{"formula": "GaAlAs2", "sg": "Pmn21", "case": "(100) surface, 12.2 Å film", "xc": "LDA", "valence band maximum below the vacuum level [eV]": 5.33}
{"formula": "rhombohedral InAlZnO4", "sg": "R3m", "xc": "HSEsol", "theoretical minimum vertical band gap [eV]": 3.369}
{"formula": "trigonal In3AsSb2", "sg": "P3m1", "case": "(11-20) surface, 9.0 Å film", "xc": "PBEsol", "γ_surf [J/m²]": 0.43}
{"formula": "cubic yttrium(III) fluoride", "sg": "Pm-3m", "xc": "PBEsol", "remark": "doubtful", "reciprocal of the direction-averaged inverse hole effective mass [m_0]": 4.385}
{"formula": "tetragonal ordered InAs0.75Sb0.25", "sg": "I-42m", "xc": "PBE+D3(BJ)", "cell volume per atom [Å³ per atom]": 30.4}
{"formula": "hexagonal TaMoS4", "sg": "P-6m2", "case": "Nb incorporated on the Mo sublattice, 1 in 4", "xc": "PBE+D3(BJ)", "lattice parameter a [Å]": 3.251, "length of lattice vector c [Å]": 11.96, "⟨d⟩ from the doped site to its 6 NNs [Å]": 2.450, "relative change in mean atomic volume [%]": 1.161}
{"formula": "gamma-copper monochloride", "case": "(110) surface, 7.7 Å film", "xc": "PBE", "CBM depth below vacuum [eV]": 3.56}
{"formula": "cubic Li3In", "sg": "Fm-3m", "case": "Cd incorporated on the Li sublattice (next to 8 Li), 1 in 24", "xc": "r2SCAN", "electronic density of states near the Fermi level (within about 0.4 eV) [states/eV per atom]": 0.352}
{"formula": "orthorhombic Ti2ZrNbO8", "sg": "C222", "xc": "PBE", "electronic density of states near the Fermi level (within about 0.4 eV) [states/eV per atom]": 0.351, "spin polarization near the Fermi level [%]": 39.80, "highest spin magnetic moment among all atomic sites [μ_B]": 0.239}
{"formula": "hexagonal diamond elemental silicon", "case": "(0001) surface, 12.7 Å film, hydrogen-capped", "xc": "WC", "CBM depth below vacuum [eV]": 3.87}
{"formula": "rhombohedral ordered In0.5Ga0.5P0.75As0.25", "sg": "R3m", "case": "Ge incorporated on the P sublattice (site 1 of 3), 16.7% Ge", "xc": "PBE", "lattice parameter a [Å]": 4.096, "length of lattice vector c [Å]": 40.96, "⟨d⟩ from the doped site to its 4 NNs [Å]": 2.571, "relative change in mean atomic volume [%]": 1.732}
{"formula": "orthorhombic GeBi2Se2Te2", "sg": "Pmm2", "xc": "PBE", "ρ [g/cm3]": 6.553, "avg. NN distance rNN [Å]": 2.817, "lattice parameter a [Å]": 5.979, "unit-cell parameter b [Å]": 6.135, "length of lattice vector c [Å]": 12.49, "average distance d_avg from Bi to the 6 nearest atoms [Å]": 3.074}
{"formula": "triclinic ordered BeZn0.5Cd1.5Te3", "sg": "P1", "case": "neutral Zn-on-Be antisite defect (site 2 of 2), 36-atom cell", "xc": "PBEsol", "theoretical largest gap near EF [eV]": 1.320, "theoretical gap between the highest occupied and lowest unoccupied levels [eV]": 1.320}
{"formula": "tetragonal ordered MgS0.8Te0.2", "sg": "I-4m2", "case": "(100) surface, 8.3 Å film", "xc": "r²SCAN+rVV10", "valence band maximum below the vacuum level [eV]": 5.34}
{"formula": "tetragonal ordered Si0.25Ge0.75", "sg": "P-4m2", "xc": "optB88-vdW", "frequency of the highest optical mode at Γ in the computed cell [cm⁻¹]": 374.1, "ΔE_mix vs. Fd-3m Ge and Fd-3m Si [meV atom⁻¹]": 28.33}
{"formula": "tetragonal ordered Mg0.5Hg0.5S", "sg": "P4/mmm", "xc": "r2SCAN", "formation energy from the elements [eV per atom]": -0.84}
{"formula": "trigonal YInN2", "sg": "P3m1", "xc": "SevenNet-0 (machine-learned potential)", "single-crystal elastic constant C44 [GPa]": 40.19, "frequency of the highest optical mode at Γ in the computed cell [cm⁻¹]": 494.0}
{"formula": "rhombohedral GeSb2Se2Te2", "sg": "R-3m", "case": "(10-11) surface, 7.1 Å film", "xc": "LDA", "electronic density of states near the Fermi level (within about 0.2 eV) [states/eV per atom]": 0.363}
{"formula": "trigonal InGa2As2Sb", "sg": "P3m1", "case": "(11-20) surface, 8.5 Å film", "xc": "PBEsol", "γ_surf [J/m²]": 0.46}
{"formula": "monoclinic Ga5AlN6", "sg": "Cm", "case": "neutral vacancy on the Ga sublattice (site 4 of 5), 36-atom cell, from the pure elements", "xc": "PET-OMat-S (machine-learned potential)", "formation energy E_f [eV]": 7.16}
{"formula": "rhombohedral germanium triphosphide", "sg": "R-3m", "case": "(10-11) surface, 15.4 Å film", "xc": "PBE", "electronic density of states near the Fermi level (within about 0.2 eV) [states/eV per atom]": 0.207}
{"formula": "NiCo2SiGe", "sg": "P-6m2", "case": "Fe substituting for Ni, under +1.5% of biaxial strain in the (0001) plane (on the ordered crystal's own axes), 1 in 6", "xc": "PBE", "substitution energy [eV]": 0.33}
{"formula": "rhombohedral TaAlCSi", "sg": "R3m", "xc": "PBE", "lattice parameter a [Å]": 3.052, "length of lattice vector c [Å]": 19.81}
{"formula": "tetragonal CaFeCoAs2", "sg": "I-4m2", "case": "(100) surface, 7.8 Å film", "xc": "PBE", "remark": "doubtful", "γ_surf [J/m²]": 1.25}